We ran transition-state theory on r2SCAN+rVV10 on the reaction O-H* + Ru(PhEt)(Et-chd) → O-Ru(PhEt)(Et-chd·H)* (Ru(PhEt)(Et-chd) = (1-ethyl-1,4-cyclohexadiene)(ethylbenzene)ruthenium) on α-cristobalite SiO2(101) with 4.9 single silanols per nm² (1.63 nm² cell, gas at 10 Pa) (remark: this method missed its lab check on sticking probabilities; a lower path may exist) and found that its activation energy for reaction out of the adsorbed state from the Arrhenius equation at 250 °C is 1.00 eV, its log₁₀ of the Arrhenius prefactor for the surface reaction starting from the adsorbed state, in s⁻¹, at 250 °C is 12.5, its base-10 logarithm of the unimolecular rate constant from the adsorbed state in s⁻¹ at 250 °C is 2.9, its log k_b (base 10, backward reaction, s⁻¹) at 250 °C is 7.9 and its log10 of forward reaction events per site per second at 250 °C, disregarding the reverse reaction is -3.2.
When the reaction Ru(EtCp)2 → C14H17Ru* + H* (by C-H scission; Ru(EtCp)2 = bis(ethylcyclopentadienyl)ruthenium) at a full inhibitor layer of 1,2,4-triazole (bound by triazole → C2H2N3* + ½ H2; 5.4 per nm²) on bare Cu(111) (1.48 nm² cell, gas at 10 Pa) is calculated with transition-state theory on rev-vdW-DF2//r2SCAN+rVV10 (remark: not checked against measurements; a lower path may exist; the inhibitors move aside, over an unknown barrier; with estimated vibrations), the activation energy for reaction out of the adsorbed state from the Arrhenius equation at 250 °C is 2.01 eV, the base-10 logarithm of the unimolecular rate constant from the adsorbed state in s⁻¹ at 250 °C is -5.5, the log k_b (base 10, backward reaction, s⁻¹) at 250 °C is 6.2 and the decadic logarithm of the reaction probability per incident molecule at 250 °C is -17.4.
When the reaction O-H* + Si3H8 → O-SiH(SiH3)2* + H2 on amorphous HfO2 with 6.7 OH per nm² (1.19 nm² cell, gas at 10 Pa) is calculated with transition-state theory on r2SCAN+rVV10 (remark: this method missed its lab check on sticking probabilities; one patch of a glass that a learned potential made), the activation energy for reaction out of the adsorbed state from the Arrhenius equation at 250 °C is 0.93 eV, the log₁₀ of the Arrhenius prefactor for the surface reaction starting from the adsorbed state, in s⁻¹, at 250 °C is 11.0, the base-10 logarithm of the unimolecular rate constant from the adsorbed state in s⁻¹ at 250 °C is 2.1, the log k_b (base 10, backward reaction, s⁻¹) at 250 °C is -5.1 and the decadic logarithm of the reaction probability per incident molecule at 250 °C is -8.6.
When the reaction [C6H6N]* + GaCl3 → Cl* + [C6H6N]GaCl2 at a full inhibitor layer of aniline (bound by aniline → C6H6N* + ½ H2; 4.5 per nm²) on clean TiN (100) facet (supercell area 1.78 nm², p_gas = 10 Pa) is calculated with transition-state theory on r2SCAN+rVV10 (remark: not checked against measurements; an unconfirmed saddle; its electronic state is in doubt; with estimated vibrations), the activation energy for reaction out of the adsorbed state from the Arrhenius equation at 250 °C is 1.56 eV, the log₁₀ of the Arrhenius prefactor for the surface reaction starting from the adsorbed state, in s⁻¹, at 250 °C is 13.1 and the base-10 logarithm of the unimolecular rate constant from the adsorbed state in s⁻¹ at 250 °C is -1.9.
We ran transition-state theory on optB88-vdW//r2SCAN+rVV10 on the reaction RuO4 → RuO3* + O* on bare Ru(10-10) (0.92 nm² cell, gas at 10 Pa) (remark: r2SCAN+rVV10 missed its lab check on sticking probabilities; a bond of the adsorbed molecule is much longer than in the gas; a higher saddle may lie on the way; its electronic state is in doubt; other bonds change too; r2SCAN+rVV10's magnetism here may be an artefact) and found that its activation energy for reaction out of the adsorbed state from the Arrhenius equation at 250 °C is 0.54 eV, its base-10 logarithm of the unimolecular rate constant from the adsorbed state in s⁻¹ at 250 °C is 8.0 and its log10 of forward reaction events per site per second at 250 °C, disregarding the reverse reaction is 4.3.